With DFT-r2SCAN, we obtain for Ca3RhPd2 in Cmmm, #65 a mean net atomic charge of Ca from Bader analysis of 1.31 e, a mean net atomic charge of Rh from Bader analysis of -1.42 e and a mean net atomic charge of Pd from Bader analysis of -1.25 e.
With r2SCAN+rVV10, we obtain for C14H10CdN2O5 in P2/c, #13 a mean net atomic charge of N from Bader analysis of -0.49 e, a mean net atomic charge of H from Bader analysis of 0.20 e, a mean net atomic charge of Cd from Bader analysis of 1.42 e, a mean net atomic charge of C from Bader analysis of 0.28 e and a mean net atomic charge of O from Bader analysis of -1.26 e.
With r2SCAN+U, we obtain for ZnVO3 in P-1, #2 a mean net atomic charge of Zn from Bader analysis of 1.38 e, a mean net atomic charge of V from Bader analysis of 2.20 e and a mean net atomic charge of O from Bader analysis of -1.19 e.
Calculations on MgPd in P4/mmm, #123 with DFT-r2SCAN yield a mean net atomic charge of Mg from Bader analysis of 1.58 e and a mean net atomic charge of Pd from Bader analysis of -1.58 e.
With DFT-r2SCAN, we obtain for Sr2GaSi3 in Fmmm, #69 a mean net atomic charge of Sr from Bader analysis of 1.31 e, a mean net atomic charge of Ga from Bader analysis of -0.46 e and a mean net atomic charge of Si from Bader analysis of -0.72 e.
With DFT-r2SCAN, we obtain for UN2 in Fm-3m a mean net atomic charge of U from Bader analysis of 2.60 e and a mean net atomic charge of N from Bader analysis of -1.30 e.
With r2SCAN+rVV10, we obtain for CoTa4Te4 in Pbam, #55 a mean net atomic charge of Co from Bader analysis of -1.16 e, a mean net atomic charge of Ta from Bader analysis of 1.03 e and a mean net atomic charge of Te from Bader analysis of -0.74 e.
With DFT-r2SCAN, we obtain for ScZr2TaO in P4/mmm, #123 a mean net atomic charge of Sc from Bader analysis of 1.40 e, a mean net atomic charge of Zr from Bader analysis of 0.95 e, a mean net atomic charge of Ta from Bader analysis of -1.77 e and a mean net atomic charge of O from Bader analysis of -1.53 e.
Calculations on Mg2In8Bi in P4/mmm, #123 with DFT-r2SCAN yield a mean net atomic charge of Mg from Bader analysis of 1.43 e, a mean net atomic charge of In from Bader analysis of -0.33 e and a mean net atomic charge of Bi from Bader analysis of -0.20 e.
Calculations on Sc3MoO6 in R-3, #148 with r2SCAN+U yield a mean net atomic charge of Sc from Bader analysis of 2.10 e, a mean net atomic charge of Mo from Bader analysis of 1.93 e and a mean net atomic charge of O from Bader analysis of -1.37 e.
With DFT-r2SCAN, we obtain for Ho5Ir3 in P63/mcm a mean net atomic charge of Ho from Bader analysis of 1.40 e and a mean net atomic charge of Ir from Bader analysis of -2.33 e.
Calculations on C2H12FeN10O6 in P-1, #2 with r2SCAN+rVV10 yield a mean net atomic charge of Fe from Bader analysis of 1.77 e, a mean net atomic charge of C from Bader analysis of 1.51 e, a mean net atomic charge of O from Bader analysis of -1.27 e, a mean net atomic charge of N from Bader analysis of -0.48 e and a mean net atomic charge of H from Bader analysis of 0.64 e.